With PBEsol on HSE06 geometries, we obtain for nitrogen on the oxygen site next to a zinc-on-gallium antisite in monoclinic InGaZnO4 (space group P2/m) (Ga and Zn ordered in rows, charge +3, spin 1/2, on the O site with 1 Ga and 3 In at a mean 2.15 Å, about C1 symmetry, nucleus: In with 6 O at 2.12 to 2.32 Å, 3.07 Å from the atom with the most spin) (remark: the isotropic part lacks core polarization) an indium-115 isotropic HFC constant of 71.9 MHz and an axial hyperfine parameter b for indium-115 (with A∥ = a + 2b) of 2.86 MHz.
With PBEsol ΔSCF on r2SCAN+rVV10 geometries, we obtain for a C atom (in C3H7Cl2Si; bonded to 2 H and 2 C) of the adsorbed product of the step O-H* + Si(nPr)Cl3 → O-Si(nPr)Cl2* + HCl on a-SiO2 functionalized with OH at 4.1 groups/nm² (coverage 0.69 per nm²) (remark: not checked against measurements; one small patch, and a learned potential made the glass; the surface is metastable, as it has a lower form; the product may have lower forms) a core-level C 1s binding-energy shift (relative to C bonded to 2 H and 2 C in gaseous Si(nPr)Cl3) of -0.57 eV.